First-principles data

We ran r2SCAN meta-GGA on Na2CaHgF6 (R3) and found that its Hg 5d orbital occupancy per atom is 9.9, its VBM-referenced center of mass of the occupied Hg 5d partial DOS is -3.37 eV, its F 2p orbital occupancy per atom is 5.8 and its VBM-referenced center of mass of the occupied F 2p partial DOS is -1.67 eV.
We ran r2SCAN meta-GGA on Sc4InSbO (Cmcm, orthorhombic) and found that its Sc 3d orbital occupancy per atom is 1.8, its band center ε_3d − E_F of occupied Sc states is -2.22 eV, its In 5s orbital occupancy per atom is 1.3, its band center ε_5s − E_F of occupied In states is -6.05 eV, its In 5p orbital occupancy per atom is 2.9 and its band center ε_5p − E_F of occupied In states is -1.84 eV.
When Ba4AuZn (P4/mmm, tetragonal) is calculated with r2SCAN+rVV10, the Ba 5p orbital occupancy per atom is 6.0, the band center ε_5p − E_F of occupied Ba states is -14.35 eV, the Au 5d orbital occupancy per atom is 9.8, the band center ε_5d − E_F of occupied Au states is -4.49 eV, the Zn 3d orbital occupancy per atom is 10 and the band center ε_3d − E_F of occupied Zn states is -7.19 eV.
We ran r2SCAN meta-GGA on Eu2(CO3)3 (C2, monoclinic) and found that its Eu 5d orbital occupancy per atom is 1.1, its VBM-referenced center of mass of the occupied Eu 5d partial DOS is -3.68 eV, its Eu 4f orbital occupancy per atom is 6.2, its VBM-referenced center of mass of the occupied Eu 4f partial DOS is -1.07 eV, its C 2p orbital occupancy per atom is 1.4 and its VBM-referenced center of mass of the occupied C 2p partial DOS is -5.73 eV.
We ran r2SCAN meta-GGA on LiCmOSe (P4/nmm, tetragonal) and found that its Se 4p orbital occupancy per atom is 5.0 and its VBM-referenced center of mass of the occupied Se 4p partial DOS is -1.48 eV.
We ran r2SCAN meta-GGA on La2Ir2Ag (Immm, orthorhombic) and found that its Ag 4d orbital occupancy per atom is 9.7 and its band center ε_4d − E_F of occupied Ag states is -5.16 eV.
When ScCo2Ga3 (Cmcm) is calculated with r2SCAN meta-GGA, the Ga 4p orbital occupancy per atom is 2.3 and the band center ε_4p − E_F of occupied Ga states is -3.78 eV.
We ran r2SCAN meta-GGA on SrAu2Si2 (P4/nmm, tetragonal) and found that its Au 5d orbital occupancy per atom is 9.6, its band center ε_5d − E_F of occupied Au states is -5.56 eV, its Si 3p orbital occupancy per atom is 3.2 and its band center ε_3p − E_F of occupied Si states is -3.46 eV.
When Ba6Ga5O (R-3c, rhombohedral) is calculated with r2SCAN meta-GGA, the Ba 5p orbital occupancy per atom is 5.9, the band center ε_5p − E_F of occupied Ba states is -14.27 eV, the Ga 4s orbital occupancy per atom is 1.3, the band center ε_4s − E_F of occupied Ga states is -5.63 eV, the Ga 4p orbital occupancy per atom is 2.6 and the band center ε_4p − E_F of occupied Ga states is -1.80 eV.
When CeCrSbO6 (P-31c, trigonal) is calculated with r2SCAN+U, the Ce 5d orbital occupancy per atom is 1.3, the VBM-referenced center of mass of the occupied Ce 5d partial DOS is -3.82 eV, the Ce 4f orbital occupancy per atom is 0.8, the VBM-referenced center of mass of the occupied Ce 4f partial DOS is -2.11 eV, the Cr 3d orbital occupancy per atom is 4.0 and the VBM-referenced center of mass of the occupied Cr 3d partial DOS is -1.99 eV.
We ran r2SCAN+rVV10 on C24H44Cu2O10 (P-1, triclinic) and found that its O 2p orbital occupancy per atom is 4.6 and its VBM-referenced center of mass of the occupied O 2p partial DOS is -4.13 eV.
We ran r2SCAN+U+rVV10 on Ba2MnCl6 (P21/c, monoclinic) and found that its Ba 5p orbital occupancy per atom is 6.0, its VBM-referenced center of mass of the occupied Ba 5p partial DOS is -11.39 eV, its Mn 3d orbital occupancy per atom is 5.2, its VBM-referenced center of mass of the occupied Mn 3d partial DOS is -2.72 eV, its Cl 3p orbital occupancy per atom is 5.7 and its VBM-referenced center of mass of the occupied Cl 3p partial DOS is -2.17 eV.
We ran r2SCAN+rVV10 on CrHfSe4 (P2/m, monoclinic) and found that its Cr 3d orbital occupancy per atom is 4.8, its band center ε_3d − E_F of occupied Cr states is -2.01 eV, its Hf 5d orbital occupancy per atom is 2.7, its Se 4p orbital occupancy per atom is 4.4 and its band center ε_4p − E_F of occupied Se states is -2.52 eV.
When Sr3Rh2Ge7 (Cmmm, orthorhombic) is calculated with r2SCAN meta-GGA, the Rh 4d orbital occupancy per atom is 8.4, the band center ε_4d − E_F of occupied Rh states is -2.88 eV, the Ge 4s orbital occupancy per atom is 1.6, the band center ε_4s − E_F of occupied Ge states is -8.32 eV, the Ge 4p orbital occupancy per atom is 2.9 and the band center ε_4p − E_F of occupied Ge states is -2.64 eV.
When CaSnRuO6 (P-31c, trigonal) is calculated with r2SCAN meta-GGA, the O 2p orbital occupancy per atom is 4.9 and the band center ε_2p − E_F of occupied O states is -2.77 eV.
When Li2MgN2H2 (Pbcn, orthorhombic) is calculated with r2SCAN meta-GGA, the N 2p orbital occupancy per atom is 4.8, the VBM-referenced center of mass of the occupied N 2p partial DOS is -2.00 eV, the H 1s orbital occupancy per atom is 0.3 and the VBM-referenced center of mass of the occupied H 1s partial DOS is -4.74 eV.